hydroxylated α-quartz SiO2(10-10) with 7.6 vicinal silanols nm⁻², etch step (*O)SiF3 + HF(g) + H2O(g) → *OH + H2O(g) + SiF4(g) (HF breaking the last Si-O back bond, with H2O as the proton's relay; once the site has reacted with 2 HF), lateral cell size: 1.31 nm²
functional: r2SCAN+rVV10
remark: this method missed its lab check on barriers; a higher saddle may lie on the way; a lower path may exist; the saddle covers only a later part of the step
Ea (from the adsorbed state): 1.25 eV
ΔETS vs. isolated reactants: -0.14 eV

amorphous Si3N4 functionalized with NH2 (4.3/nm²) and NH (4.3/nm²), etch step (*N)3Si(NH2) + HF(g) + NH3(g) → (*N)3SiF + NH3(g) + NH3(g) (HF replacing NH2, with NH3 as the proton's relay), Si site with initial Si-N bond lengths of 1.72, 1.75, 1.77 and 1.77 Å, cleavage of the 1.72 Å bond, 1.16 nm² surface cell
functional: rev-vdW-DF2//r2SCAN+rVV10
remark: r2SCAN+rVV10 missed its lab check on barriers; its edge-sharing tetrahedra may be unusually reactive; one patch of a glass that a learned potential made; one site of one small amorphous model; the barrier may be largely the molecule's release from another site; the surface is metastable, as it has a lower form
Ea (from the adsorbed state): 1.34 eV

clean Ge(111)-(2×2) adatom reconstruction, reaction PH2C(CH3)3(g) → PHC(CH3)3* + H* (dissociative adsorption; PHC(CH3)3 goes to the Ge rest atom and H to the Ge adatom) at an adatom and the nearest rest atom (bare Ge and bare Ge), 1.66 nm² simulation cell
functional: r2SCAN+rVV10
remark: this method missed its lab check on barriers
Ea from the adsorbed state: 0.46 eV
energy of the transition state above the separated reactants: -0.37 eV
activation energy of the reverse reaction: 0.70 eV
effective energy barrier (largest climb from any state to any later state on the path): 0.46 eV

HfO2 (amorphous, OH coverage 6.7 nm⁻²), reaction O-AlCl2* + H2O → O-AlCl(OH)* + HCl (co-reactant's ligand exchange; following O-H* + AlCl3 → O-AlCl2* + HCl; the grafted Al is bonded to one O and one OH of the surface), computational cell spanning 1.19 nm^2
functional: HSE06-D3(BJ)//r2SCAN+rVV10
remark: r2SCAN+rVV10 missed its lab check on barriers; a lower path may exist; one patch of a glass that a learned potential made; the barrier may be largely the molecule's release from another site
activation energy Ea measured from the adsorbed state: 1.11 eV
ΔETS (vs. separated reactants): 0.26 eV
back-reaction barrier from the surface-bound products: 0.22 eV
overall energy barrier including desorption (largest rise from any state to a subsequent one): 1.33 eV